Simulation summary

We ran PBEsol on Si: silicon with 1 Cu and 1 Li added, in charge state +1, structure 1361c8 and found that its energy from the start is -0.99 eV.